First-principles data

Task: estimate the r2SCAN meta-GGA result for MgIn2Sn6 (C2/m).
Answer: permittivity at 633 nm (ε1) 15 and permittivity at 633 nm (ε2) 17

Q: What does r2SCAN+rVV10 give for HoBi (Fm-3m)?
A: The bulk modulus is 63 GPa.